First-principles data

| Crystal | Case | Method | Remark | Shortest bond length C-O [Å] | Longest bond length C-O [Å] | Bond length C-C [Å] | Height above the adsorbate-free surface's top heavy atom [Å] |
|---|---|---|---|---|---|---|---|
| ZrO2(-111) (monoclinic, hydroxylated, bridging OH at 4.5 nm⁻²) | C atom (bonded to 2 O and C) of intact adsorbed EtCOOH, adsorption density 0.75 nm⁻² | r²SCAN+rVV10 | at best metastable, as a reacted form is lower; a bond of the surface opens | 1.25 | 1.28 | 1.50 | 1.6 |